KNbO₃ (perovskite), (111) film at -2% biaxial strain, space group R3m, pseudocubic axes a ≤ b ≤ c by DFT (PBEsol) (remark: not checked against measurements) → lattice constant a 3.972 Å, lattice constant b 3.972 Å, lattice constant c 3.972 Å, volume per formula unit 62.61 Å³, mean bond angle at the anions that join octahedra 172.2 degrees, largest deviation of a cell angle from 90° 1.4 degrees
the gas-phase ligand exchange MoBr4 + BCl3 → MoBr3Cl + BBrCl2 by transition-state theory with Eckart tunneling on PBE0-D3(BJ)//ωB97X-D3(BJ) (remark: not checked against measurements; one step's saddle wasn't found in DFT) → log10 of the rate constant in cm³ molecule⁻¹ s⁻¹ (100 °C, high-pressure limit) -17.1, log10 of the rate constant in cm³ molecule⁻¹ s⁻¹ (200 °C, high-pressure limit) -16.4, log10 of the rate constant in cm³ molecule⁻¹ s⁻¹ (300 °C, high-pressure limit) -16.0, log10 of the rate constant in cm³ molecule⁻¹ s⁻¹ (400 °C, high-pressure limit) -15.7
single Ta atom adsorbed at a close-packed step of V(110) by transition-state theory on r2SCAN+rVV10 with PBEsol's prefactor (remark: this method missed its lab check on barriers; the adatom is metastable, as it's lower once it enters or rearranges the surface) → rate per path of descending the step by a hop (25 °C) 2.9e-23 s⁻¹, rate per path of descending the step by a hop (100 °C) 2.7e-16 s⁻¹, rate per path of descending the step by a hop (250 °C) 2.5e-08 s⁻¹, rate per path of descending the step by a hop (400 °C) 0.00063 s⁻¹
bare wurtzite ZnO(10-10), ordered monolayer of the amine C18H39N (R-NH2 → RNH2*, R = octadecyl), 3.98 molecules per nm², 2 per cell by r2SCAN+rVV10 on rev-vdW-DF2 geometries (remark: this kind of calculation missed its lab check; such changes were mostly too negative) → change in work function on coating (the step in the vacuum level, with no band bending) -2.44 eV